Calculated properties

We ran WC on Co3NiB2 (cobalt nickel boride) in Fmm2, orthorhombic (+1.5% strain applied along the [010] axis) and found that its density of states within about 0.2 eV of the Fermi level is 1.179 states/eV per atom, its spin polarisation near the Fermi level is -50.36 % and its largest spin moment on one atom is 0.844 μB.